Compound & Symmetry & Theory & Result & measured \\
\hline
VZr$_2$Hf$_2$N$_5$ & C2/m & PET-OMat-S (machine-learned potential) & shear modulus (Hill average) 127.0 GPa; Young's modulus (Hill average) 323.8 GPa; Poisson's ratio (Hill average) 0.274; longitudinal speed of sound in a polycrystal 6.520 km/s; transverse speed of sound in a polycrystal 3.637 km/s; elastic Debye temperature 535.4 K & - \\
Ga6Te3SeS2 & Cm & PET-OMat-S+D3(BJ) (machine-learned potential) & shear modulus (Hill average) 13.76 GPa; Young's modulus (Hill average) 34.41 GPa; Poisson's ratio (Hill average) 0.251 & - \\
SrZrSb2O8 & Cmmm & hybrid DFT (HSE06) & shear modulus (Hill average) 80.39 GPa; Young's modulus (Hill average) 208.6 GPa; Poisson's ratio (Hill average) 0.297; longitudinal speed of sound in a polycrystal 6.959 km/s; transverse speed of sound in a polycrystal 3.737 km/s; elastic Debye temperature 525.3 K & - \\
BiCuBaSe$_3$ & P2$_1$/m & MACE-MPA-0+D3(BJ) (machine-learned potential) & shear modulus (Hill average) 21.22 GPa; Young's modulus (Hill average) 54.70 GPa; Poisson's ratio (Hill average) 0.289; longitudinal speed of sound in a polycrystal 3.315 km/s; transverse speed of sound in a polycrystal 1.806 km/s; elastic Debye temperature 198.7 K & - \\
Ge$_4$Se$_5$O$_3$ & P1 & MACE-MPA-0 (machine-learned potential) & shear modulus (Hill average) 13.23 GPa; Young's modulus (Hill average) 32.27 GPa; highest zone-centre vibration of the computed cell 706.5 cm⁻¹; Poisson's ratio (Hill average) 0.219; longitudinal speed of sound in a polycrystal 2.956 km/s; transverse speed of sound in a polycrystal 1.772 km/s & - \\
chalcopyrite ZnSnAs2 & I-42d & DFT (PBEsol) & shear modulus (Hill average) 32.37 GPa; Young's modulus (Hill average) 82.64 GPa; elastic constant C11 89.44 GPa; elastic constant C12 47.72 GPa; elastic constant C13 47.13 GPa; elastic constant C33 91.82 GPa & Young's modulus = 98 GPa \\
In10N2As5PSb2 & Pm & PET-OMAD-S (machine-learned potential) & shear modulus (Hill average) 20.61 GPa; Young's modulus (Hill average) 55.18 GPa; highest zone-centre vibration of the computed cell 496.2 cm⁻¹; Poisson's ratio (Hill average) 0.339; Vickers hardness (empirical estimate) 3.112 GPa; longitudinal speed of sound in a polycrystal 3.829 km/s & - \\
Zr$_2$HfCo$_6$Si$_6$ & Fmmm & SevenNet-0 (machine-learned potential) & shear modulus (Hill average) 56.04 GPa; Young's modulus (Hill average) 151.8 GPa; Poisson's ratio (Hill average) 0.355; longitudinal speed of sound in a polycrystal 5.869 km/s; transverse speed of sound in a polycrystal 2.784 km/s; elastic Debye temperature 391.4 K & - \\